Simulation summary

According to DFT-HSE06, Pb2CaO5 (C2/c, No. 15) (remark: doubtful) has a hole mass (harmonic mean over directions) of 1.480 m_e.
At the DFT-PBEsol level, AlScZn4O7 (P63/mmc, No. 194) shows a hole mass (harmonic mean over directions) of 1.178 m_e.
According to vdW-DF-cx, SnZnGeO5 (C2/c, No. 15) (remark: doubtful) has a hole mass (harmonic mean over directions) of 2.277 m_e.
At the DFT-PBEsol level, copper(I) oxide (Pn-3m, No. 224) (+4.5% [110]/[001] shear strain) shows a hole mass (harmonic mean over directions) of 0.338 m_e, an energy relative to the unstrained cell of 0.327 meV/atom and a shear stress of 0.206 GPa. As measured, unstrained Cu2O (Pn-3m) has a hole mass of 0.58 m_e (cyclotron resonance).